Simulation summary

When AgNi<sub>3</sub>Ca<sub>2</sub>Sb<sub>4</sub> [P-4m2, No. 115] is calculated with r2SCAN, the interband ε2 (0.5 eV) is 72, the interband ε2 (0.75 eV) is 42, the interband ε2 (1 eV) is 28, the interband ε2 (1.25 eV) is 19, the interband ε2 (1.5 eV) is 12 and the interband ε2 (2 eV) is 7.4. When Sc4RhCu2Al [R-3m] is calculated with r2SCAN, the volume is 17.5 Å³ per atom. We ran r2SCAN on Ba2Au3Ge [Pmm2] and found that its electrons per atom (filled shells, Ge 4p) is 3.6 and its band centre from the Fermi level (filled shells, Ge 4p) is -2.20 eV. When Sn<sub>3</sub>Pd [Cmcm, No. 63] is calculated with r2SCAN, the plasma frequency is 6.52 eV, the rms Fermi velocity is 9.56 ×10⁵ m/s, the resistivity times mean free path is 11.4 ×10⁻¹⁶ Ω m², the lowest plasma frequency is 6.20 eV, the highest plasma frequency is 6.72 eV and the resistivity times mean free path along best axis is 10.8 ×10⁻¹⁶ Ω m². When SnRu<sub>4</sub>Sc<sub>3</sub> [R-3m, No. 166] is calculated with r2SCAN, the states at the Fermi level is 0.64 per eV per atom. When La<sub>3</sub>B<sub>4</sub> [Immm, No. 71] is calculated with r2SCAN, the resistivity times mean free path along worst axis is 49.9 ×10⁻¹⁶ Ω m² and the spin polarisation of current is 1 %. When AuAg<sub>5</sub>Pd<sub>6</sub> [Cmmm, No. 65] is calculated with r2SCAN, the mean Bader basin volume (Pd) is 16.2 Å³, the mean Bader basin volume (Ag) is 15.4 Å³ and the mean Bader basin volume (Au) is 17.9 Å³. We ran r2SCAN on GaIn<sub>3</sub>Pt [C2/m, No. 12] and found that its formation energy is -0.28 eV per atom. When PtNiSr<sub>2</sub> [R3m, No. 160] is calculated with r2SCAN+rVV10, the mean Bader basin volume (Sr) is 34.7 Å³, the mean Bader basin volume (Ni) is 20.3 Å³ and the mean Bader basin volume (Pt) is 31.5 Å³. When V<sub>2</sub>Bi<sub>4</sub>O<sub>11</sub> [P2<sub>1</sub>/c, No. 14] is calculated with r2SCAN, the gap slope with pressure is -33.9 meV/GPa, the calculated gap slope with log volume is 1.62 eV and the hydrostatic bulk modulus is 47.8 GPa. When Au2Sb [C2/m] is calculated with r2SCAN, the volume is 21.9 Å³ per atom. When HfPb<sub>2</sub>S<sub>4</sub> [Pbam, No. 55] is calculated with r2SCAN+rVV10, the nearest neighbours (Hf–S) is 2.53 Å and the nearest neighbours (Pb–S) is 2.80 Å. When Mg<sub>2</sub>La [P6/mmm, No. 191] is calculated with r2SCAN, the interband ε2 (3 eV) is 7.7 and the interband ε2 (5 eV) is 4.9. When Ag<sub>3</sub>Na<sub>4</sub>Cl<sub>8</sub> [C2/m, No. 12] is calculated with r2SCAN, the volume is 22.1 Å³ per atom. When VO<sub>5</sub>As [Pnma, No. 62] is calculated with r2SCAN, the hole mass (along b) is 1.8 m_e, the hole mass (along a) is 7.2 m_e and the hole mass (along c) is 11 m_e. When Sc2Pd5Pt [Pbam] is calculated with r2SCAN, the colour CIELAB (L*) is 82, the colour CIELAB (a*) is -2, the colour CIELAB (b*) is -7 and the colour CIELAB (C*) is 8. We ran r2SCAN + SOC on BeNa<sub>2</sub>SiO<sub>4</sub> [P2<sub>1</sub>/c, No. 14] and found that its r2SCAN gap with the coupling is 5.46 eV. We ran GW (G0W0 from r2SCAN) on AlCdAsSe [R3m, No. 160] and found that its calculated least direct gap is 2.33 eV, its quasiparticle weight at valence top is 0.77, its quasiparticle weight at conduction bottom is 0.80, its calculated band gap with spin-orbit coupling is 2.22 eV and its calculated least direct gap with spin-orbit coupling is 2.22 eV. When AlInCs<sub>2</sub>Se<sub>4</sub> [C2, No. 5] is calculated with r2SCAN+rVV10, the electron effective mass is 0.37 electron masses. We ran r2SCAN on ZrSc<sub>2</sub>YO [P4/mmm, No. 123] and found that its resistivity times mean free path along worst axis is 22.3 ×10⁻¹⁶ Ω m² and its spin polarisation of current is -17 %. When PtTi<sub>5</sub>Sb<sub>2</sub> [I4/mcm, No. 140] is calculated with r2SCAN, the site moments (Pt) is 0.08 μB. When MoHf<sub>3</sub>Ca<sub>3</sub>N<sub>8</sub> [R-3m, No. 166] is calculated with HSE06, the calculated least direct gap is 1.11 eV, the calculated band gap with spin-orbit coupling is 1.06 eV and the calculated least direct gap with spin-orbit coupling is 1.06 eV. When MoWV [I4mm, No. 107] is calculated with r2SCAN, the bulk modulus is 265 GPa. We ran r2SCAN on SnGa<sub>9</sub>In<sub>2</sub> [P4/mmm, No. 123] and found that its permittivity at 633 nm (ε1) is -54 and its permittivity at 633 nm (ε2) is 22.